{"compound": "the reaction CH3CH2CH3* → CH3CH2CH2* + H* on Mo(111)", "method": "harmonic transition-state theory on rev-vdW-DF2", "remark": "this method missed its lab check on barriers", "lg(k_fwd/s⁻¹) at 200 °C": 7.9, "lg(k_fwd/s⁻¹) at 300 °C": 8.7, "lg(k_fwd/s⁻¹) at 400 °C": 9.2, "common logarithm of the rate constant of the back reaction in s⁻¹ per site, at 300 °C and unit coverages": 4.9, "log10 of the reactive uptake coefficient per gas-surface collision at T = 300 °C": -3.4}
{"compound": "the reaction CH3C(O)C(CH)CH2* → CH2C(CH)C(CH2)O* + H* on Ru(10-11)", "method": "harmonic transition-state theory on RPBE//rev-vdW-DF2", "lg(k_fwd/s⁻¹) at 200 °C": 7.1, "lg(k_fwd/s⁻¹) at 300 °C": 8.1, "lg(k_fwd/s⁻¹) at 400 °C": 8.8, "common logarithm of the rate constant of the back reaction in s⁻¹ per site, at 300 °C and unit coverages": 6.3}